Calculated properties

Task: estimate the LC-ωPBE-D3(BJ)/SMD//B3LYP-D4 result for the reaction of the HF$_2$⁻ anion with Ga(OH)$_2$(H$_2$O)–AsH$_2$ (model compound for GaAs) that cleaves the Ga–As linkage in water (3 additional explicit waters, etchant concentration 1 mol/L, via initial coordination of the entering group to the metal) (remark: this method missed its lab check; includes the metal's uptake of water; the metal may hold too few waters).
Answer: ΔG(INT1) at 25 °C relative to separated reactants (scissile bond intact, incoming non-water ligand coordinated to the metal) -16.0 kJ/mol and ΔG of the second intermediate vs. separated reactants (bond intact, new ligand other than H2O on the metal, 25 °C) 13.1 kJ/mol

Q: What does PBE0-D3(BJ)/SMD//B3LYP-D4 give for oxidative attack of aqueous ClO⁻ on the Si–H bond of SiF$_3$-H (stepwise oxidative pathway, 1 M etchant, 3 added explicit waters) (remark: this method missed its lab check)?
A: The G(first intermediate, adduct) − G(separated reactants) at 25 °C is -21.1 kJ/mol, the G$_{rel}$(TS2) at 25 °C (Si–O bond making, isolated reactants = 0) is -5.6 kJ/mol, the free energy of intermediate 2 (an adduct) with respect to the isolated reactants at 25 °C is -5.4 kJ/mol, the Gibbs energy of the third transition state relative to the separated reactants (H-O forms, Si-H breaks and O-Cl breaks, 25 °C) is 26.1 kJ/mol and the Gibbs free energy of the product complex relative to the separated reactants at 25 °C is -412.1 kJ/mol.

Q: What does ωB97M-V/SMD//B3LYP-D4 give for Si–O bond cleavage at SiF$_2$-O in the SiF$_2$O(SiH$_2$O)$_2$ ring (a cluster model of strained SiO$_2$) by H$_3$PO$_4$ in aqueous solution (microsolvated by 3 extra waters, 1 mol/L etchant, associative route) (remark: this method missed its lab check)?
A: The G(first intermediate, adduct) − G(separated reactants) at 25 °C is 28.6 kJ/mol.

Q: What does PBE0-D3(BJ)/SMD//B3LYP-D4 give for H$_3$PO$_4$ attack on the Si-O bond of Si(OH)$_2$-O in the Si(OH)$_2$O(SiH$_2$O)$_4$ ring, a cluster model of SiO$_2$, in water (microsolvated by 3 extra waters, 1 mol/L etchant, associative route) (remark: this method missed its lab check)?
A: The G(first intermediate, adduct) − G(separated reactants) at 25 °C is 41.4 kJ/mol.

Task: estimate the PBE0-D3(BJ)/SMD//B3LYP-D4 result for H$_3$PO$_4$-induced cleavage of the Sn-O bond in the Sn(OH)$_3$-OZn(OH)(H$_2$O)$_2$ cluster model of an In, Ga, Zn or Sn oxide (e.g. IGZO or ITO), in aqueous solution (3 additional explicit waters, etchant concentration 1 mol/L, via initial coordination of the entering group to the metal) (remark: this method missed its lab check; includes the metal's uptake of water; the metal may hold too few waters; forms with a further bridge, which can be much lower, were left out).
Answer: ΔG(INT1) at 25 °C relative to separated reactants (scissile bond intact, incoming non-water ligand coordinated to the metal) -151.2 kJ/mol, Gibbs free energy of TS3 (Sn-O bond cleavage) relative to the separated reactants at 25 °C -104.8 kJ/mol and Gibbs free energy of the product complex relative to the separated reactants at 25 °C -127.3 kJ/mol

Task: estimate the ωB97M-V/SMD//B3LYP-D4 result for the wet chemical oxidation of the Si-Sn bond in SiGeSn (cluster model SiH$_2$(OH)-SnH$_3$) by aqueous H$_2$O$_2$ (stepwise oxidative pathway, 1 M etchant, 3 added explicit waters) (remark: this method missed its lab check).
Answer: G(first intermediate, adduct) − G(separated reactants) at 25 °C 75.6 kJ/mol, free energy of intermediate 2 (an adduct) with respect to the isolated reactants at 25 °C 35.4 kJ/mol and ΔG of TS3 relative to separated reactants (Sn–O formation, Si–Sn and O–O scission, H transfer, 25 °C) 74.6 kJ/mol

Q: What does PBE0-D3(BJ)/SMD//B3LYP-D4 give for aqueous-phase B–O bond scission by H2O, assisted by H$_3$PO$_4$, in the BF$_2$–OSi(OH)$_3$ cluster model of borosilicate glass (microsolvated by 3 extra waters, 1 mol/L etchant, associative route) (remark: this method missed its lab check)?
A: The G(first intermediate, adduct) − G(separated reactants) at 25 °C is -34.8 kJ/mol.